Calculated properties

1. As dangling bond (backed by two Ga and one In) with O in place of the As near the interface of Al2O3 on In0.5Ga0.5As(110), depth 0.6 Å in In0.5Ga0.5As from interface 1, upper In0.5Ga0.5As(110)/Al2O3 interface: TASK (remark: one site in one model; shallow levels aren't counted) stable charge from the valence band maximum to the conduction band minimum of In0.5Ga0.5As 0.00 e